{"formula": "TaSi3C2Ge2", "sg": "P3m1, no. 156", "case": "under 6 GPa", "xc": "rev-vdW-DF2", "a [Å]": 2.977, "length of lattice vector c [Å]": 14.81, "ρ [g/cm³]": 6.347, "nearest-neighbor distance averaged over all atoms [Å]": 2.118, "mean first-shell distance ⟨R⟩ for the Ta site [Å]": 2.092}
{"formula": "ordered W0.5Mo0.5Ni", "sg": "Pmm2, no. 25", "case": "-0.8% (100) biaxial strain", "xc": "PBEsol", "remark": "doubtful", "avg. Fermi velocity vF [10⁵ m/s]": 3.280}
{"formula": "ScNbPS2", "sg": "R3m, no. 160", "case": "-1% (0001) biaxial strain", "xc": "optB88-vdW", "electronic density of states near the Fermi level (within about 0.2 eV) [states/eV per atom]": 0.462, "strain energy [meV per atom]": 2.031, "average of the two in-plane principal stresses (tension taken as positive) [GPa]": -1.781}
{"formula": "TiAlO3", "sg": "R3c, no. 161", "xc": "MACE-MPA-0 (machine-learned potential)", "second-order elastic constant C44 [GPa]": 74.78, "Hill-averaged Poisson ratio": 0.319, "speed of sound (longitudinal, polycrystalline) [km s⁻¹]": 8.487, "transverse wave speed cT in a polycrystalline solid [km s⁻¹]": 4.375, "Debye characteristic temperature from elastic data [K]": 685.7}
{"formula": "Ca5OSe4", "sg": "I4/mmm, no. 139", "case": "under 8 GPa", "xc": "LDA (VWN)", "theoretical direct band gap [eV]": 1.342}
{"formula": "ordered Mg0.25Hg0.75S0.75Se0.25", "sg": "Pm, no. 6", "case": "-1% (001) biaxial strain", "xc": "optB88-vdW", "theoretical band gap Eg [eV]": 0.19}
{"formula": "Mg2TiMnO6", "sg": "P4/mmm, no. 123", "xc": "PBE", "remark": "not the ground state", "ρ [g/cm³]": 3.818, "nearest-neighbor distance averaged over all atoms [Å]": 2.006, "a [Å]": 3.780, "length of lattice vector c [Å]": 7.532, "average Mg-site bond length (12 nearest neighbors) [Å]": 2.671}
{"formula": "Cu2FeSnS4", "sg": "Fmm2, no. 42", "case": "[010]–[100] shear strain: +1.12%", "xc": "r2SCAN", "theoretical band gap Eg [eV]": 0.22, "measured": "unstrained Cu2FeSnS4 (I-42m): band gap 1.3 eV"}
{"formula": "Sr2HfZrO6", "sg": "I4/m", "case": "+1.6% biaxial strain in the (001) plane, other dimensions held", "xc": "LDA", "hole effective mass mh* harmonically averaged over directions [m₀]": 2.109, "strain energy [meV per atom]": 7.776, "average of the two in-plane principal stresses (tension taken as positive) [GPa]": 5.633}
{"formula": "Ga2PF", "sg": "R3m, no. 160", "xc": "PBE", "electron effective mass m* [m₀]": 0.10}
{"formula": "AgCuGa2Se4", "sg": "I-4", "xc": "PBEsol", "a [Å]": 5.727, "length of lattice vector c [Å]": 11.17, "ρ [g/cm³]": 5.683, "nearest-neighbor distance averaged over all atoms [Å]": 2.431, "minimum first-shell coordination distance d_min of Ga [Å]": 2.427, "d_max from Ga to its first coordination shell [Å]": 2.441}
{"formula": "ordered LiI0.5Br0.5", "sg": "P4/mmm, no. 123", "xc": "PET-OMat-S (machine-learned potential)", "volume [Å^3/atom]": 24.3}